Simulation summary

When In2AlGaAs2Sb2 (space group Pm) (+1.5% biaxial strain in the (001) plane) is calculated with r2SCAN, the strain energy is 4.578 meV/atom and the average in-plane stress (tensile positive) is 1.679 GPa.